Calculated properties

Calculations on a (101) film of Ti5Sb3 (about 7 Å thick, with Nb for the outermost Ti) with PBEsol yield a nearest-neighbor distance averaged over all atoms of 2.732 Å, an out-of-plane distance between the outermost atoms of 5.695 Å and a nearest-neighbour separation between a substitutional atom and the host film of 2.746 Å.